Calculated properties

formula & symmetry & system & theory & remark & typical nearest-neighbor distance d(F–F) [Å] & typical nearest-neighbor distance from F to Rh [Å] & typical nearest-neighbor distance from F to Al [Å] & typical nearest-neighbor distance d(Rh–Rh) [Å] & typical nearest-neighbor distance from Rh to Al [Å] & typical nearest-neighbor distance d(Al–Al) [Å] \\
\hline
RhAl & Pm-3m & randomly placed F atoms on Rh sites, 2.8 per 100 lattice sites, or 6% of the Rh sites & PBEsol & many defects may have changed form on relaxing & 4.73 & 2.60 & 1.98 & 2.95 & 2.55 & 2.95 \\